compound & space group & method & remark & result \\
\hline
Sc3PtO & Cmcm & DFT (r2SCAN) & - & shear modulus 56.6 GPa; Young's modulus 148 GPa; Poisson ratio 0.31; density 6.97 g/cm³; hydrostatic bulk modulus 128 GPa; universal anisotropy index 0.42 \\
diamminecadmium chloride & C2/m & r²SCAN+rVV10 & - & mean Bader charge (Cd) 1.22 e; mean Bader charge (N) -1.16 e; mean Bader charge (H) 0.43 e; mean Bader charge (Cl) -0.72 e \\
K$_{4}$CrO$_{4}$ (potassium chromium oxide) & P-1 & r²SCAN+U & - & calculated least direct gap 1.80 eV \\
HoBi2O4Br & P4/mmm & hybrid DFT (HSE06) & 4f levels left out & calculated least direct gap 2.85 eV; calculated band gap with spin-orbit coupling 2.14 eV; calculated least direct gap with spin-orbit coupling 2.69 eV \\